Simulation summary

GGA-PBEsol run on trigonal Sr2RaS3 (P-3m1), neutral Ra vacancy, 24-atom supercell, referenced to the pure elements finished: formation enthalpy = 6.76 eV
vdW-DF3-opt2 run on monoclinic PdSr2Ge2 (010) surface (C2/m), 6.6 Å slab (remark: doubtful: it includes the strain energy of another functional's geometry) finished: surface energy σ = 0.96 J m⁻²
LDA run on SrGe2As2, neutral Sr vacancy in a sheet, 35-atom cell, from the pure elements (remark: doubtful: it includes the strain energy of another functional's geometry) finished: formation enthalpy = 3.15 eV
TM run on NiIrSrSb2, (100) film, with a thickness of about 11 Å, orientation given in the ordered crystal's own axes finished: calculated E_gap = 0.00 eV
GGA-PBEsol run on rhombohedral GaCrV3Ta3 (R3) finished: B0 = 202 GPa
r2SCAN+SOC run on tetragonal ordered SrGa0.5Al3.5 (P-4m2), neutral Al vacancy (site 4 of 5), 40-atom supercell, referenced to the pure elements (remark: doubtful) finished: formation enthalpy = 1.18 eV
GGA-PBEsol run on monoclinic GaNi4Ta (010) surface (C2/m), 7.8 Å slab finished: surface energy σ = 2.66 J m⁻²
HSE run on GeS2 (Fdd2), Fe substituting for Ge (site 1 of 2), 1 in 12 finished: substitution energy = 1.26 eV
GGA-PBEsol run on tetragonal Ta2NiO6 (100) surface (P4_2/mnm), 4.7 Å slab finished: ionization potential = 6.55 eV
r2SCAN+rVV10 run on rhombohedral Sn2Pb3Se4Te (11-20) surface (R3m), 6.5 Å slab finished: E_vac − E_CBM = 3.95 eV
MS2 run on trigonal Pd2SrBaP2 (P-3m1), As substitutional on P, sublattice concentration 1/8 finished: average DOS within approximately ±0.4 eV of the Fermi level = 0.492 states/eV per atom
LDA run on tetragonal Mo2CaSrO8 (I-4m2), neutral interstitial Sr, calculated in a cell of 36 atoms finished: total spin moment per cell = 0.000 μ_B, maximum local spin moment = 0.000 μ_B
GGA-PBEsol run on MoO2Cl2, F substitutional on O (site 2 of 2) in a sheet, sublattice concentration 1/8 finished: substitution energy = -0.55 eV
PBEsol+DMFT run on T′-La2CuO4 (I4/mmm) finished: max. long-lived d moment (PM state) = 0.154 μ_B, largest instantaneous d-shell moment m_inst = 0.728 μ_B
PET-OMat-S+D3(BJ) (machine-learned potential) run on CaH2O2 (P-3m1), neutral Ca vacancy, 45-atom cell, from the pure elements finished: formation enthalpy = 10.04 eV
r²SCAN run on monoclinic AlGa2P3 (Cm), neutral P vacancy (site 3 of 6), calculated in a cell of 36 atoms (remark: doubtful: the moment doesn't fit the electron count, so bands are partly filled on this k-mesh) finished: total spin moment per cell = 0.667 μ_B, maximum local spin moment = 0.063 μ_B
GGA-PBEsol run on InZrSc, (100) film, roughly 8 Å in thickness, outermost In sites occupied by Ga finished: average DOS within approximately ±0.2 eV of the Fermi level = 1.137 states/eV per atom
PET-MAD-S 1.6 (machine-learned potential) run on tetragonal SnGa6 (101) surface (P4/nbm), 7.1 Å slab finished: surface energy σ = 0.47 J m⁻²
PET-OMAD-S (machine-learned potential) run on chalcopyrite GaCuTe2 (I-42d) finished: E_f = -0.22 eV/atom [expt.: formation enthalpy -168.2 kJ/mol]
GGA-PBEsol run on MgLiCuSiSTe3 (P1) finished: B0 = 44 GPa
r2SCAN+rVV10 run on WCr5 (C2/m) finished: E_f = 0.26 eV/atom
GGA-PBEsol run on rocksalt KH, neutral interstitial H, calculated in a cell of 32 atoms finished: total spin moment per cell = 1 μ_B, maximum local spin moment = 0.043 μ_B
TM run on MAX-phase GaV2C, Ta substitutional on vanadium, Ta doping level: 6.25% finished: average DOS within approximately ±0.4 eV of the Fermi level = 0.558 states/eV per atom
GGA-PBEsol run on monoclinic Al4Sc3YN8 (Cm), P substitutional on N (site 5 of 8), P doping level: 12.5% finished: calculated largest energy gap near the Fermi level = 1.402 eV, calculated energy gap between occupied and unoccupied states = 1.402 eV